First-principles data

trigonal Ti2NbAl3 (P-3m1), (11-20) face, 9.0 Å thin film / DFT (LDA) / work function 4.6 eV